In the lab, MgSeO3 (amorphous) shows a formation enthalpy of -892.22 kJ/mol (298 K). With r2SCAN+rVV10, we obtain for MgSeO3 [Pnma] an enthalpy of formation of -1.8 eV/atom. With r2SCAN+rVV10, we obtain for ThHfSe4 [P2/m] an enthalpy of formation of -1.7 eV/atom. Calculations on LiCoPdF6 [P-31c] with PBE yield an enthalpy of formation of -1.8 eV/atom. With r2SCAN+U, we obtain for rhombohedral Cu2CoO4 [R3m, #160] an enthalpy of formation of -0.9 eV/atom. Calculations on monoclinic CuPS3 [C2/m, #12] with HSEsol yield an enthalpy of formation of -0.3 eV/atom. With r2SCAN+U, we obtain for Fr9Mn2O2F9 [Cmcm] an enthalpy of formation of -2.6 eV/atom. Calculations on Na2EuS2 [P-3m1] with r2SCAN+rVV10 yield an enthalpy of formation of -1.7 eV/atom. With r2SCAN+U, we obtain for SnMo2F8 [Cm] an enthalpy of formation of -2.7 eV/atom. With r2SCAN+rVV10, we obtain for EuSe2 [Fddd] an enthalpy of formation of -1.6 eV/atom. Calculations on tetragonal CeNiAs2 [P4/nmm, #129] with r2SCAN yield an enthalpy of formation of -1.0 eV/atom. With r2SCAN, we obtain for hexagonal Mn4CoSb4 [P-6m2, #187] an enthalpy of formation of -0.2 eV/atom. Calculations on rhombohedral cadmium hafnate [R32, #155] with PBE yield an enthalpy of formation of -2.4 eV/atom. With r2SCANh, we obtain for Ca2YNbO6 [R-3] an enthalpy of formation of -3.4 eV/atom. Experiment gives TiCl3 (phase not stated) a formation enthalpy of -172.3 kcal/mol (298 K, reduction equilibria). With r2SCAN+rVV10, we obtain for TiCl3 [P-1] an enthalpy of formation of -1.9 eV/atom. Calculations on SrCu2ZnO4 [I4mm] with HSE06 yield an enthalpy of formation of -1.3 eV/atom. With r2SCAN, we obtain for tetragonal zircon BVO [I41/amd, #141] an enthalpy of formation of -2.1 eV/atom. With r2SCAN, we obtain for hexagonal BaRh3In2 [P6/mmm, #191] (treated as non-magnetic) an enthalpy of formation of -0.5 eV/atom. Calculations on orthorhombic TlICl4 [Cccm, #66] with r2SCAN yield an enthalpy of formation of -0.6 eV/atom. With PBE, we obtain for tetragonal BaAg2Cd2 [I4/mmm, #139] an enthalpy of formation of -0.2 eV/atom. With r2SCAN, we obtain for trigonal Cs2Ta4O11 [P-3m1, #164] an enthalpy of formation of -2.9 eV/atom. With r2SCAN, we obtain for cubic ordered EuCd0.5Zn0.5 [Fm-3m, #225] an enthalpy of formation of -0.3 eV/atom. Calculations on RbNa2As [Fm-3m] with r2SCAN yield an enthalpy of formation of -0.5 eV/atom. With r2SCAN, we obtain for rhombohedral ReZn [R-3m, #166] an enthalpy of formation of 0.2 eV/atom. Calculations on monoclinic KHg(CN)3 [P21, #4] with r2SCAN+rVV10 yield an enthalpy of formation of 0.2 eV/atom.